Simulation summary

When an isolated neutral He–Te atom pair (lowest state found, classical two-body scattering using the repulsive portion of V(R), COM collision energy) is calculated with scalar-relativistic Hartree-Fock (remark: not checked against measurements), the elastic momentum-transfer cross section Q<sub>m</sub> at 100 eV is 1.84 Å², the elastic momentum-transfer cross section Q<sub>m</sub> at 300 eV is 0.925 Å², the elastic momentum-transfer cross section Q<sub>m</sub> at 1000 eV is 0.370 Å² and the elastic momentum-transfer cross section Q<sub>m</sub> at 3000 eV is 0.138 Å².
We ran scalar-relativistic ωB97M-V on an isolated neutral Co–Xe atom pair (lowest state found, classical two-body scattering using the repulsive portion of V(R), COM collision energy) (remark: not checked against measurements) and found that its elastic momentum-transfer cross section Q<sub>m</sub> at 100 eV is 4.41 Å², its elastic momentum-transfer cross section Q<sub>m</sub> at 300 eV is 2.79 Å², its elastic momentum-transfer cross section Q<sub>m</sub> at 1000 eV is 1.54 Å² and its elastic momentum-transfer cross section Q<sub>m</sub> at 3000 eV is 0.811 Å².
We ran scalar-relativistic LDA on an isolated neutral Ti–Ni atom pair (lowest state found, classical two-body scattering using the repulsive portion of V(R), COM collision energy) (remark: not checked against measurements) and found that its elastic momentum-transfer cross section Q<sub>m</sub> at 100 eV is 2.94 Å², its elastic momentum-transfer cross section Q<sub>m</sub> at 300 eV is 1.83 Å², its elastic momentum-transfer cross section Q<sub>m</sub> at 1000 eV is 1.00 Å² and its elastic momentum-transfer cross section Q<sub>m</sub> at 3000 eV is 0.518 Å².
We ran scalar-relativistic CCSD(T) on an isolated pair of neutral He and Se atoms (lowest electronic state found, classical scattering by the repulsive part of the potential, by centre-of-mass energy) (remark: not checked against measurements) and found that its elastic momentum-transfer cross section Q<sub>m</sub> at 100 eV is 1.37 Å², its elastic momentum-transfer cross section Q<sub>m</sub> at 300 eV is 0.677 Å², its elastic momentum-transfer cross section Q<sub>m</sub> at 1000 eV is 0.253 Å² and its elastic momentum-transfer cross section Q<sub>m</sub> at 3000 eV is 0.0912 Å².
When an isolated neutral Mn–Ru atom pair (lowest state found, classical two-body scattering using the repulsive portion of V(R), COM collision energy) is calculated with scalar-relativistic CCSD(T) (remark: not checked against measurements; less sure, as one determinant describes the pair poorly), the elastic momentum-transfer cross section Q<sub>m</sub> at 100 eV is 3.59 Å², the elastic momentum-transfer cross section Q<sub>m</sub> at 300 eV is 2.35 Å², the elastic momentum-transfer cross section Q<sub>m</sub> at 1000 eV is 1.36 Å² and the elastic momentum-transfer cross section Q<sub>m</sub> at 3000 eV is 0.720 Å².
When an isolated neutral Ir–Pt atom pair (lowest state found, classical two-body scattering using the repulsive portion of V(R), COM collision energy) is calculated with scalar-relativistic PBE0 (remark: not checked against measurements), the elastic momentum-transfer cross section Q<sub>m</sub> at 100 eV is 5.40 Å², the elastic momentum-transfer cross section Q<sub>m</sub> at 300 eV is 3.69 Å², the elastic momentum-transfer cross section Q<sub>m</sub> at 1000 eV is 2.25 Å² and the elastic momentum-transfer cross section Q<sub>m</sub> at 3000 eV is 1.33 Å².
When an isolated neutral Ti–Kr atom pair (lowest state found, classical two-body scattering using the repulsive portion of V(R), COM collision energy) is calculated with scalar-relativistic MP2 (remark: not checked against measurements), the elastic momentum-transfer cross section Q<sub>m</sub> at 100 eV is 4.20 Å², the elastic momentum-transfer cross section Q<sub>m</sub> at 300 eV is 2.49 Å² and the elastic momentum-transfer cross section Q<sub>m</sub> at 1000 eV is 1.24 Å².
We ran scalar-relativistic PBE0 on a single gas-phase pair of neutral Cl atoms (lowest state found, classical two-body scattering using the repulsive portion of V(R), COM collision energy) (remark: not checked against measurements) and found that its elastic momentum-transfer cross section Q<sub>m</sub> at 100 eV is 3.29 Å², its elastic momentum-transfer cross section Q<sub>m</sub> at 300 eV is 1.92 Å², its elastic momentum-transfer cross section Q<sub>m</sub> at 1000 eV is 0.828 Å² and its elastic momentum-transfer cross section Q<sub>m</sub> at 3000 eV is 0.356 Å².
When an isolated neutral Li–Ca atom pair (lowest state found, classical two-body scattering using the repulsive portion of V(R), COM collision energy) is calculated with scalar-relativistic ωB97M-V (remark: not checked against measurements), the elastic momentum-transfer cross section Q<sub>m</sub> at 100 eV is 1.73 Å², the elastic momentum-transfer cross section Q<sub>m</sub> at 300 eV is 0.765 Å², the elastic momentum-transfer cross section Q<sub>m</sub> at 1000 eV is 0.289 Å² and the elastic momentum-transfer cross section Q<sub>m</sub> at 3000 eV is 0.0962 Å².
When an isolated pair of neutral Na and Cu atoms (lowest electronic state found, classical scattering by the repulsive part of the potential, by centre-of-mass energy) is calculated with scalar-relativistic LDA (remark: not checked against measurements), the elastic momentum-transfer cross section Q<sub>m</sub> at 100 eV is 2.69 Å², the elastic momentum-transfer cross section Q<sub>m</sub> at 300 eV is 1.58 Å², the elastic momentum-transfer cross section Q<sub>m</sub> at 1000 eV is 0.747 Å² and the elastic momentum-transfer cross section Q<sub>m</sub> at 3000 eV is 0.344 Å².
When a single gas-phase pair of neutral Mg atoms (lowest state found, classical two-body scattering using the repulsive portion of V(R), COM collision energy) is calculated with scalar-relativistic r2SCAN (remark: not checked against measurements), the elastic momentum-transfer cross section Q<sub>m</sub> at 100 eV is 2.39 Å², the elastic momentum-transfer cross section Q<sub>m</sub> at 300 eV is 1.33 Å², the elastic momentum-transfer cross section Q<sub>m</sub> at 1000 eV is 0.533 Å² and the elastic momentum-transfer cross section Q<sub>m</sub> at 3000 eV is 0.212 Å².
When a single gas-phase pair of neutral Rh atoms (lowest state found, classical two-body scattering using the repulsive portion of V(R), COM collision energy) is calculated with scalar-relativistic LDA (remark: not checked against measurements), the elastic momentum-transfer cross section Q<sub>m</sub> at 100 eV is 4.51 Å², the elastic momentum-transfer cross section Q<sub>m</sub> at 300 eV is 3.02 Å², the elastic momentum-transfer cross section Q<sub>m</sub> at 1000 eV is 1.80 Å² and the elastic momentum-transfer cross section Q<sub>m</sub> at 3000 eV is 0.990 Å².
When an isolated neutral C–Kr atom pair (lowest state found, classical two-body scattering using the repulsive portion of V(R), COM collision energy) is calculated with scalar-relativistic CCSD(T) (remark: not checked against measurements), the elastic momentum-transfer cross section Q<sub>m</sub> at 100 eV is 2.58 Å², the elastic momentum-transfer cross section Q<sub>m</sub> at 300 eV is 1.43 Å², the elastic momentum-transfer cross section Q<sub>m</sub> at 1000 eV is 0.632 Å² and the elastic momentum-transfer cross section Q<sub>m</sub> at 3000 eV is 0.267 Å².
We ran scalar-relativistic ωB97M-V on an isolated pair of neutral Zr and Bi atoms (lowest electronic state found, classical scattering by the repulsive part of the potential, by centre-of-mass energy) (remark: not checked against measurements) and found that its elastic momentum-transfer cross section Q<sub>m</sub> at 100 eV is 5.93 Å², its elastic momentum-transfer cross section Q<sub>m</sub> at 300 eV is 3.73 Å², its elastic momentum-transfer cross section Q<sub>m</sub> at 1000 eV is 2.10 Å² and its elastic momentum-transfer cross section Q<sub>m</sub> at 3000 eV is 1.16 Å².
We ran scalar-relativistic r2SCAN on an isolated neutral P–Cu atom pair (lowest state found, classical two-body scattering using the repulsive portion of V(R), COM collision energy) (remark: not checked against measurements) and found that its elastic momentum-transfer cross section Q<sub>m</sub> at 100 eV is 2.89 Å², its elastic momentum-transfer cross section Q<sub>m</sub> at 300 eV is 1.76 Å², its elastic momentum-transfer cross section Q<sub>m</sub> at 1000 eV is 0.910 Å² and its elastic momentum-transfer cross section Q<sub>m</sub> at 3000 eV is 0.426 Å².
We ran scalar-relativistic LDA on an isolated pair of neutral Re and Pb atoms (lowest electronic state found, classical scattering by the repulsive part of the potential, by centre-of-mass energy) (remark: not checked against measurements) and found that its elastic momentum-transfer cross section Q<sub>m</sub> at 100 eV is 5.94 Å², its elastic momentum-transfer cross section Q<sub>m</sub> at 300 eV is 3.92 Å², its elastic momentum-transfer cross section Q<sub>m</sub> at 1000 eV is 2.31 Å² and its elastic momentum-transfer cross section Q<sub>m</sub> at 3000 eV is 1.35 Å².
When an isolated neutral Hg–Tl atom pair (lowest state found, classical two-body scattering using the repulsive portion of V(R), COM collision energy) is calculated with scalar-relativistic MP2 (remark: not checked against measurements), the elastic momentum-transfer cross section Q<sub>m</sub> at 100 eV is 6.30 Å² and the elastic momentum-transfer cross section Q<sub>m</sub> at 300 eV is 4.19 Å².
We ran scalar-relativistic ωB97M-V on an isolated neutral Na–Ti atom pair (lowest state found, classical two-body scattering using the repulsive portion of V(R), COM collision energy) (remark: not checked against measurements) and found that its elastic momentum-transfer cross section Q<sub>m</sub> at 100 eV is 2.89 Å², its elastic momentum-transfer cross section Q<sub>m</sub> at 300 eV is 1.49 Å², its elastic momentum-transfer cross section Q<sub>m</sub> at 1000 eV is 0.690 Å² and its elastic momentum-transfer cross section Q<sub>m</sub> at 3000 eV is 0.299 Å².
We ran scalar-relativistic r2SCAN on an isolated neutral C–Hf atom pair (lowest state found, classical two-body scattering using the repulsive portion of V(R), COM collision energy) (remark: not checked against measurements) and found that its elastic momentum-transfer cross section Q<sub>m</sub> at 100 eV is 2.55 Å², its elastic momentum-transfer cross section Q<sub>m</sub> at 300 eV is 1.55 Å², its elastic momentum-transfer cross section Q<sub>m</sub> at 1000 eV is 0.773 Å² and its elastic momentum-transfer cross section Q<sub>m</sub> at 3000 eV is 0.362 Å².
When an isolated neutral N–Ru atom pair (lowest state found, classical two-body scattering using the repulsive portion of V(R), COM collision energy) is calculated with scalar-relativistic MP2 (remark: not checked against measurements), the elastic momentum-transfer cross section Q<sub>m</sub> at 100 eV is 2.34 Å², the elastic momentum-transfer cross section Q<sub>m</sub> at 300 eV is 1.49 Å², the elastic momentum-transfer cross section Q<sub>m</sub> at 1000 eV is 0.753 Å² and the elastic momentum-transfer cross section Q<sub>m</sub> at 3000 eV is 0.336 Å².
We ran scalar-relativistic ωB97M-V on an isolated neutral Sr–Tc atom pair (lowest state found, classical two-body scattering using the repulsive portion of V(R), COM collision energy) (remark: not checked against measurements) and found that its elastic momentum-transfer cross section Q<sub>m</sub> at 100 eV is 4.68 Å², its elastic momentum-transfer cross section Q<sub>m</sub> at 300 eV is 3.04 Å², its elastic momentum-transfer cross section Q<sub>m</sub> at 1000 eV is 1.69 Å² and its elastic momentum-transfer cross section Q<sub>m</sub> at 3000 eV is 0.876 Å².
When an isolated pair of neutral Sr and Nb atoms (lowest electronic state found, classical scattering by the repulsive part of the potential, by centre-of-mass energy) is calculated with scalar-relativistic PBE0 (remark: not checked against measurements), the elastic momentum-transfer cross section Q<sub>m</sub> at 100 eV is 4.90 Å², the elastic momentum-transfer cross section Q<sub>m</sub> at 300 eV is 3.09 Å², the elastic momentum-transfer cross section Q<sub>m</sub> at 1000 eV is 1.65 Å² and the elastic momentum-transfer cross section Q<sub>m</sub> at 3000 eV is 0.857 Å².
We ran scalar-relativistic CCSD(T) on an isolated pair of neutral Ni and Os atoms (lowest electronic state found, classical scattering by the repulsive part of the potential, by centre-of-mass energy) (remark: not checked against measurements; less sure, as one determinant describes the pair poorly) and found that its elastic momentum-transfer cross section Q<sub>m</sub> at 100 eV is 4.08 Å².
We ran scalar-relativistic MP2 on an isolated neutral O–Tl atom pair (lowest state found, classical two-body scattering using the repulsive portion of V(R), COM collision energy) (remark: not checked against measurements) and found that its elastic momentum-transfer cross section Q<sub>m</sub> at 100 eV is 3.24 Å², its elastic momentum-transfer cross section Q<sub>m</sub> at 300 eV is 1.97 Å², its elastic momentum-transfer cross section Q<sub>m</sub> at 1000 eV is 1.01 Å² and its elastic momentum-transfer cross section Q<sub>m</sub> at 3000 eV is 0.488 Å².